Computed values

Within r2SCAN, KNb(PO4)2 (space group C2/c) is found to have an average net Bader charge per K atom of 0.89 e, an average net Bader charge per Nb atom of 2.99 e, an average net Bader charge per P atom of 3.87 e and an average net Bader charge per O atom of -1.45 e.
Within r2SCAN, the copper gold sulfide Cu3AuS2 (space group R-3m) is found to have an average net Bader charge per Cu atom of 0.44 e, an average net Bader charge per Au atom of 0.06 e and an average net Bader charge per S atom of -0.69 e.
Within r2SCAN, the Y-Ni-Zn-Al compound YNi3ZnAl (space group P2/m) is found to have an average net Bader charge per Y atom of 1.69 e, an average net Bader charge per Ni atom of -0.95 e, an average net Bader charge per Zn atom of -0.40 e and an average net Bader charge per Al atom of 1.54 e.
Within r2SCAN, the Au-Ga-Sn compound AuGaSn3 (space group C2/c) is found to have an average net Bader charge per Au atom of -0.94 e, an average net Bader charge per Ga atom of 0.04 e and an average net Bader charge per Sn atom of 0.30 e.
Sr2CoMoO6 (space group P21/c) was studied in r2SCAN+U, where its average net Bader charge per Sr atom equals 1.64 e, its average net Bader charge per Co atom equals 1.45 e, its average net Bader charge per Mo atom equals 2.88 e and its average net Bader charge per O atom equals -1.27 e.
the Ca-Y-Zn compound CaY3Zn2 (space group P4/mmm) was studied in r2SCAN, where its average net Bader charge per Ca atom equals 1.07 e, its average net Bader charge per Y atom equals 0.81 e and its average net Bader charge per Zn atom equals -1.74 e.
Hf4SnPN2 (space group P-6m2) was studied in r2SCAN, where its average net Bader charge per Hf atom equals 1.68 e, its average net Bader charge per Sn atom equals -1.06 e, its average net Bader charge per P atom equals -1.65 e and its average net Bader charge per N atom equals -2.01 e.
potassium tetrachloroaurate (space group P21/c) was studied in r2SCAN+rVV10, where its average net Bader charge per K atom equals 0.87 e, its average net Bader charge per Au atom equals 0.83 e and its average net Bader charge per Cl atom equals -0.43 e.
Within r2SCAN, the barium neodymium bismuth oxide Ba2NdBiO6 (space group C2/m) is found to have an average net Bader charge per Ba atom of 1.59 e, an average net Bader charge per Nd atom of 2.18 e, an average net Bader charge per Bi atom of 2.59 e and an average net Bader charge per O atom of -1.32 e.
Within r2SCAN, Sr2PdCu3Ge4 (space group P-4m2) is found to have an average net Bader charge per Sr atom of 1.38 e, an average net Bader charge per Pd atom of -0.65 e, an average net Bader charge per Cu atom of -0.24 e and an average net Bader charge per Ge atom of -0.35 e.
the Nb-Pd-In compound NbPd4In (space group C2/m) was studied in r2SCAN, where its average net Bader charge per Nb atom equals 1.29 e, its average net Bader charge per Pd atom equals -0.50 e and its average net Bader charge per In atom equals 0.69 e.
Within r2SCAN, the lanthanum magnesium palladium oxide La2MgPdO6 (space group R-3) is found to have an average net Bader charge per La atom of 2.15 e, an average net Bader charge per Mg atom of 1.76 e, an average net Bader charge per Pd atom of 1.48 e and an average net Bader charge per O atom of -1.26 e.
Sr8As5S (space group I-4) was studied in r2SCAN+rVV10, where its average net Bader charge per Sr atom equals 1.39 e, its average net Bader charge per As atom equals -1.91 e and its average net Bader charge per S atom equals -1.56 e.
PrBiCu2O2Se2 (space group P4mm) was studied in r2SCAN, where its average net Bader charge per Pr atom equals 2.09 e, its average net Bader charge per Bi atom equals 1.81 e, its average net Bader charge per Cu atom equals 0.36 e, its average net Bader charge per O atom equals -1.31 e and its average net Bader charge per Se atom equals -1.00 e.
Within r2SCAN, Na2GaBS4 (space group I-4) is found to have an average net Bader charge per Na atom of 0.86 e, an average net Bader charge per Ga atom of 1.29 e, an average net Bader charge per B atom of 1.63 e and an average net Bader charge per S atom of -1.16 e.
the lithium copper chromium oxide Li3Cu4CrO8 (space group C2/m) was studied in r2SCAN+U, where its average net Bader charge per Li atom equals 0.91 e, its average net Bader charge per Cu atom equals 1.20 e, its average net Bader charge per Cr atom equals 2.01 e and its average net Bader charge per O atom equals -1.19 e.
Within r2SCAN, the Nb-W compound Nb13W3 (space group Amm2) is found to have an average net Bader charge per Nb atom of 0.18 e and an average net Bader charge per W atom of -0.77 e.
Within r2SCAN, Ra2CmOsO6 (space group Fm-3m) is found to have an average net Bader charge per Ra atom of 1.62 e, an average Bader charge of Cm of 2.06 e, an average net Bader charge per Os atom of 2.31 e and an average net Bader charge per O atom of -1.27 e.
the lead lutetium fluoride PbLuF5 (space group C2/c) was studied in r2SCAN, where its average net Bader charge per Pb atom equals 1.65 e, its average net Bader charge per Lu atom equals 2.37 e and its average net Bader charge per F atom equals -0.81 e.
cerium bromide (space group P63/m) was studied in r2SCAN+U, where its average net Bader charge per Ce atom equals 2.02 e and its average net Bader charge per Br atom equals -0.67 e.
PrNdCu2O2S2 (space group P4mm) was studied in r2SCAN, where its average net Bader charge per Pr atom equals 2.11 e, its average net Bader charge per Nd atom equals 2.11 e, its average net Bader charge per Cu atom equals 0.43 e, its average net Bader charge per O atom equals -1.38 e and its average net Bader charge per S atom equals -1.16 e.
the Pd-Ag compound PdAg8 (space group I4/mmm) was studied in r2SCAN, where its average net Bader charge per Pd atom equals -0.23 e and its average net Bader charge per Ag atom equals 0.03 e.
Within r2SCAN, the platinum gold fluoride PtAu2F8 (space group P21/c) is found to have an average net Bader charge per Pt atom of 2.03 e, an average net Bader charge per Au atom of 1.25 e and an average net Bader charge per F atom of -0.57 e.
wadeite-type Rb2TiSi3O9 was studied in r2SCAN, where its average net Bader charge per Rb atom equals 0.88 e, its average net Bader charge per Ti atom equals 2.47 e, its average net Bader charge per Si atom equals 3.32 e and its average net Bader charge per O atom equals -1.58 e.
the lanthanum yttrium telluride LaY2Te3 (space group P-3m1) was studied in r2SCAN+rVV10, where its average net Bader charge per La atom equals 1.42 e, its average net Bader charge per Y atom equals 1.66 e and its average net Bader charge per Te atom equals -1.58 e.
YCr4Cm3O12 (space group Pm) was studied in r2SCAN+U, where its average net Bader charge per Y atom equals 2.24 e, its average net Bader charge per Cr atom equals 1.85 e, its average Bader charge of Cm equals 2.11 e and its average net Bader charge per O atom equals -1.33 e.
Within r2SCAN, Li4P2S6 (space group P-3m1) is found to have an average net Bader charge per Li atom of 0.90 e, an average net Bader charge per P atom of 1.33 e and an average net Bader charge per S atom of -1.04 e.
Within r2SCAN, the Hf-Ta-Mo compound HfTaMo (space group Amm2) is found to have an average net Bader charge per Hf atom of 1.30 e, an average net Bader charge per Ta atom of -0.38 e and an average net Bader charge per Mo atom of -0.92 e.
Within r2SCAN, the Zr-Ag-Sn compound Zr5AgSn3 (space group P63/mcm) is found to have an average net Bader charge per Zr atom of 1.12 e, an average net Bader charge per Ag atom of -0.93 e and an average net Bader charge per Sn atom of -1.57 e.
Within r2SCAN+U, the strontium tin vanadium oxide Sr4Sn3VO12 (space group Fmmm) is found to have an average net Bader charge per Sr atom of 1.64 e, an average net Bader charge per Sn atom of 2.63 e, an average net Bader charge per V atom of 2.25 e and an average net Bader charge per O atom of -1.39 e.
the Mo-Rh-Pt compound Mo2Rh5Pt2 (space group C2/m) was studied in r2SCAN, where its average net Bader charge per Mo atom equals 0.98 e, its average net Bader charge per Rh atom equals -0.25 e and its average net Bader charge per Pt atom equals -0.36 e.
Within r2SCAN+U+rVV10, the radium vanadium bromide Ra2VBr6 (space group P21/c) is found to have an average net Bader charge per Ra atom of 1.61 e, an average net Bader charge per V atom of 1.34 e and an average net Bader charge per Br atom of -0.76 e.